Computed values

Ti3B2C2 (R-3m) by GGA-PBEsol -> resistivity of a square wire of width 8 nm at room temperature 38.9 uOhm cm
YB2C2 (I4/mcm) by GGA-PBEsol -> resistivity of a square wire of width 8 nm at room temperature 30.5 uOhm cm
Y3SiSe2 (Immm) by GGA-PBEsol -> resistivity of a square wire of width 8 nm at room temperature 29.7 uOhm cm
Dy2CuAg (Fm-3m) by GGA-PBEsol -> resistivity of a square wire of width 8 nm at room temperature 27.2 uOhm cm
As3Te4 (R-3m) by GGA-PBEsol -> resistivity of a square wire of width 8 nm at room temperature 37.0 uOhm cm
YAlSi (Cmcm) by GGA-PBEsol -> resistivity of a square wire of width 8 nm at room temperature 26.4 uOhm cm
MgPd5Te2 (I4/mmm) by GGA-PBEsol -> resistivity of a square wire of width 8 nm at room temperature 48.9 uOhm cm
Ti5HgB8 (P-6m2) by GGA-PBEsol -> resistivity of a square wire of width 8 nm at room temperature 17.8 uOhm cm
YSnSi (Cmcm) by GGA-PBEsol -> resistivity of a square wire of width 8 nm at room temperature 20.5 uOhm cm
Nb3Tc4Ga2 (I4/mmm) by GGA-PBEsol -> resistivity of a square wire of width 8 nm at room temperature 27.3 uOhm cm
TiVRe2 (Fm-3m) by GGA-PBEsol -> resistivity of a square wire of width 8 nm at room temperature 16.8 uOhm cm
Zr2Al5Si (P-4m2) by GGA-PBEsol -> resistivity of a square wire of width 8 nm at room temperature 47.0 uOhm cm
ScHfCu4 (P4/mmm) by GGA-PBEsol -> resistivity of a square wire of width 8 nm at room temperature 32.2 uOhm cm